First-principles data

Crystal, Symmetry, Method, Remark, "Theoretical lowest unoccupied minus highest occupied band energy on the Brillouin-zone sampling grid (can exceed the band gap, 0 if smaller than 0.1 eV) [eV]"
BaFeRhSi9, No. 15, DFT (PBE), -, 0.00
Co6PAs3, Cmc21, DFT (PBE), -, 0.00
Ca3FeTa2O9, C2, PBE+U, -, 2.82
MgTiNi, P6222, DFT (PBE), -, 0.00
Tb5MnBi3, No. 193, DFT (PBE), 4f levels left out, 0.00
Ti7Pt15Ni6, No. 164, DFT (PBE), -, 0.00
HoEuReB2, No. 62, PBE+U, 4f levels left out, 0.00
Pb3Mn2Si4O14, P321, PBE+U, -, 0.63
HoCrC2, No. 63, DFT (PBE), 4f levels left out, 0.00
CdV2F12, No. 122, PBE+U, -, 3.20
ordered Rb0.5Na3.5NiO3, No. 12, PBE+U, -, 1.73
Gd3MnB5Si2, No. 63, PBE+U, -, 0.00
LuFe3B4O12, No. 155, r2SCAN meta-GGA, -, 1.58
CoSeO3F, No. 14, PBE+U, -, 1.30
FeNb2VO8, Imm2, PBE+U, -, 1.40
Tm2YNi, No. 62, DFT (PBE), 4f levels left out, 0.00